Calculated properties

| compound | space group | system | lab value | theory | result |
|---|---|---|---|---|---|
| TiMo5AlAg | Pmm2 | - | - | PET-MAD-S 1.6 (machine-learned potential) | formation energy from the elements 0.02 eV atom⁻¹ |
| Ca2SnGeSe4 | P2/m | - | - | DFT-HSE06 | computed lowest direct bandgap 1.504 eV; hole effective mass m_h* harmonically averaged over directions 0.360 m₀; Voigt–Reuss–Hill shear modulus 33.24 GPa; isotropic Young's modulus in the Voigt–Reuss–Hill (VRH) scheme 82.61 GPa; Poisson's ratio (Voigt–Reuss–Hill average) 0.243; polycrystalline longitudinal sound velocity 4.563 km s⁻¹ |
| LaPd2Ga | R-3m | lattice fixed to that of LaNi2Ga | - | DFT-r2SCAN | average nearest-neighbor distance 2.620 Å; mean bond length between the Pd site and its 10 nearest neighbours 2.787 Å |
| Fe3MnB2 | Fmm2 | - | - | DFT-PBEsol | near-Fermi-level density of states (DOS, window half-width ≈ 0.4 eV) 0.988 states/eV per atom; spin polarisation of the electronic states near the Fermi level 11.93 %; maximum spin magnetic moment on a single atom 1.630 μ_B |
| Sn2Si3C4Ge | P3m1 | +0.5% uniaxial deformation along [11-20] | - | DFT-PBEsol | near-Fermi-level density of states (DOS, window half-width ≈ 0.2 eV) 0.109 states/eV per atom; E_strained − E_unstrained 0.237 meV per atom; uniaxial stress σ (positive in tension) 1.117 GPa |
| strontium hafnate | Cmcm | +3% (010) biaxial strain | unstrained SrHfO3 (cubic perovskite, Pm-3m): band gap = 6.1 eV | r2SCAN+D3(BJ) | computed VBM–CBM gap 4.28 eV |
| BaCO3 | Imm2 | - | BaCO3 (Pnma): formation enthalpy = -1216 kJ/mol, or -2.521 eV/atom (298 K) | WC | formation energy from the elements -2.27 eV atom⁻¹ |
| Cd2TeSe | P-4m2 | - | - | DFT-PBEsol | mean atomic volume 31.1 A^3/atom |